Computed values

[DFT (r2SCAN)] monoclinic Ga₂MnSe₂S₂ (C2, No. 5): Mn 3d electron count per atom (filled states) = 5.3, centroid of the occupied Mn 3d PDOS (E_VBM = 0) = -2.45 eV, Ga 4s electron count per atom (filled states) = 1.0, centroid of the occupied Ga 4s PDOS (E_VBM = 0) = -7.37 eV, Ga 4p electron count per atom (filled states) = 1.7, Se 4p electron count per atom (filled states) = 4.6
[r2SCAN+rVV10] orthorhombic SnSrOSe (Pnma, No. 62): Sn 5s electron count per atom (filled states) = 1.6, centroid of the occupied Sn 5s PDOS (E_VBM = 0) = -5.58 eV, Sn 5p electron count per atom (filled states) = 1.6, centroid of the occupied Sn 5p PDOS (E_VBM = 0) = -2.98 eV, O 2p electron count per atom (filled states) = 5.2, centroid of the occupied O 2p PDOS (E_VBM = 0) = -3.15 eV